Simulation summary

At the RPBE level, Nb at the symmetric Σ7 [-111] tilt grain boundary on the (321) plane in bcc Mo (areal solute density 1/0.93 nm⁻²) (remark: only its sign in r2SCAN was checked against measurements) shows a solute-induced change in the work of separation per solute atom in the Rice-Wang model, lowest-energy site on either fracture surface (negative = embrittling) of 0.14 eV.